Calculations on 71SnO2–29ZrO2 glass (mol%) with r2SCAN+rVV10 (remark: a learned potential made the glass) yield a volumetric mass density of 6.189 g cm⁻³, a modulus of elasticity of 132.252 GPa, an average cation coordination of 6.074, an average bond length of 2.092 angstrom and an energy of formation ΔEf of -2.279 eV atom⁻¹.
Calculations on 31.1In2O3–51.9ZnO–17Ga2O3 glass (mol%) with r2SCAN+rVV10 (remark: a learned potential made the glass) yield a density d of 6.18 g cm⁻³.
Calculations on Ge30In18Te52 glass with r2SCAN+rVV10 (remark: a learned potential made the glass) yield a density d of 5.66 g cm⁻³.
Calculations on Ge44As20Te36 glass with r2SCAN+rVV10 (remark: a learned potential made the glass) yield a density d of 5.33 g cm⁻³.
Calculations on 55ZrO2–26HfO2–19SiO2 glass (mol%) with r2SCAN+rVV10 (remark: a learned potential made the glass) yield a volumetric mass density of 5.840 g cm⁻³, a modulus of elasticity of 124.783 GPa, an average cation coordination of 5.855, an average bond length of 2.056 angstrom and an energy of formation ΔEf of -3.524 eV atom⁻¹.
Calculations on 72SiO2–8.6Al2O3–13.7SrO–5.7Li2O glass (mol%) with r2SCAN+rVV10 (remark: a learned potential made the glass) yield a density d of 2.60 g cm⁻³.
Calculations on Ge32Sb11Te30.2Se26.8 glass with a learned potential yield a volumetric mass density of 5.109 g cm⁻³, a number density of 31.935 atoms/nm³ and a mean number of nearest neighbours per atom of 2.882.
Calculations on Sb20Ge14Se50Te16 glass with r2SCAN+rVV10 (remark: a learned potential made the glass) yield a density d of 4.90 g cm⁻³.
With a learned potential, we obtain for Si18S82 glass a volumetric mass density of 1.749 g cm⁻³, a number density of 33.597 atoms/nm³ and a mean number of nearest neighbours per atom of 2.365.
Calculations on As16Ge15Te69 glass with r2SCAN+rVV10 (remark: a learned potential made the glass) yield a volumetric mass density of 5.388 g cm⁻³, a modulus of elasticity of 19.515 GPa, a mean number of nearest neighbours of 2.530, an average bond length of 2.677 angstrom and an energy of formation ΔEf of 0.087 eV atom⁻¹.
With r2SCAN+rVV10, we obtain for 59.5Ga2O3–20.7In2O3–19.8SiO2 glass (mol%) (remark: a learned potential made the glass) a volumetric mass density of 5.277 g cm⁻³, a modulus of elasticity of 107.858 GPa, an average cation coordination of 4.694, an average bond length of 1.932 angstrom and an energy of formation ΔEf of -2.067 eV atom⁻¹.
With a learned potential, we obtain for Si0.52Y0.42Al0.06O1.461N0.199 glass a volumetric mass density of 3.753 g cm⁻³, a number density of 75.404 atoms/nm³ and a mean coordination of the cations of 5.127.